With PBE0-D3(BJ), we obtain for gaseous Sc(OEt)3 a dipole moment of 0.18 D, a HOMO energy of -7.16 eV, a calculated HOMO-LUMO gap of 5.85 eV, a zero-point energy of 549.8 kJ/mol, a standard entropy at 298 K of 547 J/(mol K) and a harmonic wavenumber of the strongest infrared band of 1206 cm-1.
Calculations on the gas-phase protolysis RhCp(CO)2 + CH3OH → Rh(CH3O)(CO)2 + CpH with r2SCAN-D4//ωB97X-D3(BJ) (remark: the same calculation in ωB97M-V missed its lab check on activation energies; the saddle lies below the separated products) yield an activation enthalpy at 298 K (from separated reactants, singlet path) of 75.8 kJ/mol.
With r2SCAN+rVV10, we obtain for the reaction N-H* + HfCp2Me2 → N-Hf(C5H5)2Me* + CH4 (HfCp2Me2 = bis(cyclopentadienyl)dimethylhafnium) on AlN(0001) with three NH2 and one NH3 per four surface Al atoms (1.00 nm² surface unit cell) (remark: not checked against measurements; the polar slab has an unscreened field) a reaction energy (from the separated reactants to the adsorbed products) of -0.34 eV, a reaction energy (from the separated reactants to the separated products) of -0.12 eV, a reaction energy (from the separated reactants to the separated products, with the surface annealed) of -0.44 eV and a desorption energy of the gaseous product of 0.22 eV.
Calculations on the Au-H pair (Au_Si–H_i) in diamond cubic elemental silicon (spin state with total moment 2 μB for defect charge 0 and 1 μB for defect charge -1) with HSE06 (remark: the spin is unsure; such energies were too low in their lab check) yield a vertical emission energy if radiative (electron capture at charge 0) of 0.34 eV, a vertical photoionization energy (electron release from charge -1) of 0.70 eV, a vertical emission energy if radiative (hole capture at charge -1) of 0.44 eV and a vertical photoionization energy (hole release from charge 0) of 0.80 eV.
With PBE0-D3(BJ)//ωB97X-D3(BJ), we obtain for the reactant complex of the gas-phase reaction Al(CH3CH(CH3)O)(CH3)2 + Si(O)(OSiH3)3 → Al(CH3CH(CH3)O)(CH2)(CH3) + Si(OH)(OSiH3)3 (doublet; second reactant: a molecular model of a non-bridging oxygen, which is an Si-O radical; surface modeled: silica) (remark: not checked against measurements) an enthalpy at 298 K relative to the separated reactants of -275.8 kJ/mol.
With LC-ωPBE-D3(BJ)/SMD//B3LYP-D4, we obtain for the aqueous cleavage of the Ge-Si bond of GeH(OH)2-SiH3 (a cluster model of SiGe) by HF (3 further explicit waters, etchant at 1 mol/L, associative path) (remark: this method missed its lab check; the change with temperature is unreliable; ωB97M-V's barriers for Ge and SiGe are far above those from measured etch rates) a log10 of the Eyring rate per bond in s⁻¹ (80 °C, 1 mol/L of etchant) of -13.6.
With rev-vdW-DF2, we obtain for a single Fe adatom on bare TiN(100) (remark: the same calculation in r2SCAN+rVV10 missed its lab check on metal adatoms) an adsorption energy from the free atom (negative if bound) of -2.546 eV.
Calculations on an O atom (bonded to 1 Al at 1.76 Å and 2 In at 2.10 to 2.23 Å; 0.1 Å into the amorphous Al2O3 from the interface) in a stack of Al2O3/In-terminated InAs(001) with HSE06 (remark: one small model of the interface) yield an intrinsic-atomic-orbital (IAO) charge of O (ground state) of -0.86 e.
Calculations on the reaction O-H* + MoO2Cl2 → O-MoO2Cl* + HCl at a full inhibitor layer of butyl(dimethylamino)dimethylsilane (bound by SiMe2(nBu)(NMe2) + H* → SiC6H15* + C2H7N; 2.1 per nm²), less one molecule per cell, on amorphous SiO2 surface with an OH density of 4.1 nm⁻² (1.45 nm² supercell, gas pressure 10 Pa) with transition-state theory on r2SCAN+rVV10 (remark: not checked against measurements; one patch of a glass that a learned potential made; the slab has a lower form; with estimated vibrations) yield a Arrhenius activation energy of the reaction from the adsorbed state (400 °C) of 0.60 eV, a log10 of the prefactor of the reaction from the adsorbed state in s⁻¹ (400 °C) of 11.8, a log10 of the rate constant of the reaction from the adsorbed state in s⁻¹ (400 °C) of 7.3, a log10 of the reverse rate constant in s⁻¹ (400 °C) of 9.4, a Arrhenius activation energy of desorption of the gaseous product (400 °C) of 0.41 eV and a log10 of the prefactor of desorption of the gaseous product in s⁻¹ (400 °C) of 15.6.
With HSE06, we obtain for Cl on C's site next to interstitial O in 4H-SiC [P63mc] (4H polytype, charge 0, spin 1/2, on the quasi-cubic site of C, about Cs symmetry) a net spin on all the C atoms of 0.29 electrons, a net spin on all the Cl atoms of 0.02 electrons, a net spin on all the O atoms of 0.00 electrons and a net spin on all the Si atoms of 0.69 electrons.
Calculations on the gas-phase dissociation ZnMe(nBu) → ZnMe + nBu with CCSD(T)//ωB97X-D3(BJ) (remark: not checked against measurements) yield a bond dissociation energy at 0 K of 3.09 eV.
With RPBE at r2SCAN's lattice, we obtain for the vacancy-H pair (Vac_N–H_i) in β-trisilicon tetranitride [P63/m] (charge state -3, Cs symmetry) a bond length H-Si (at the defect) of 1.581 Å.
Calculations on the 180° polarization domain wall on the (100) plane of orthorhombic HfO2 (space group No. 29, Pca2_1) (tetragonal pattern unchanged across the wall, polar layers staggered by half a cell, nonpolar axes a and b strained by -1.5% and 0%, respectively) with PBEsol (remark: not checked against measurements) yield a wall energy of 484.7 mJ/m², a barrier for the whole wall to move one step (with oxygen staying in its cation tetrahedron) of 9.2 mJ/m² and a change in polarization across the wall (with oxygen staying in its cation tetrahedron) of 113.1 μC/cm².
With r2SCAN+rVV10//rev-vdW-DF2, we obtain for the reaction chain-C6* → CCCC* + C2* on Si-terminated tetragonal MoSi2(112) (chain-C6: a chain of bare carbon atoms) (remark: the same calculation in rev-vdW-DF2 missed its lab check) an activation barrier from the adsorbed reactant of 2.48 eV.
With ωB97M-V//ωB97X-D3(BJ), we obtain for gaseous MoCp(OH) (name: (cyclopentadienyl)(hydroxo)molybdenum) a Mo 4d share of the extra electron's orbital in the relaxed anion of 54 %, a Mo 5s share of the extra electron's orbital in the relaxed anion of 38 % and a root-mean-square radius of the extra electron's orbital in the relaxed anion of 1.9 Å.
With B2GP-PLYP-D3(BJ)//ωB97X-D3(BJ), we obtain for the gas-phase dissociative ionization e⁻ + RuCl(CO)3 → RuCl(CO)2 + CO⁺ + 2 e⁻ (remark: not checked against measurements) a thermochemical threshold energy at 0 K of 15.26 eV.